| formula | symmetry | system | theory | result |
|---|---|---|---|---|
| monoclinic AlNbO4 | C2/m, #12 | neutral vacant aluminum site (Va_Al), Al-rich | DFT (r2SCAN) | defect formation energy 12.48 eV |
| GdBi2O4Cl | P4/mmm | (001) surface, ending in half a plane of Cl over Bi | DFT (r2SCAN) | tensile surface stress τ averaged over in-plane directions 0.1 N/m |